Formula  Symmetry  Functional  net spin moment [μB per atom]
Ag$_{2}$I$_{4}$Mn  I$\bar{4}$2m  r²SCAN+U  0.00